Cd2 Mg1 Te3 [Pm] / optB86b-vdW (remark: doubtful: it includes the strain energy of another functional's geometry) / alloy formation enthalpy from the R3m parent compounds MgTe and CdTe: 1.872 meV atom⁻¹
Cd1 Mg5 Te6 [Pm] / r²SCAN+rVV10 (remark: doubtful: it includes the strain energy of another functional's geometry) / alloy formation enthalpy from the R3m parent compounds MgTe and CdTe: 0.707 meV atom⁻¹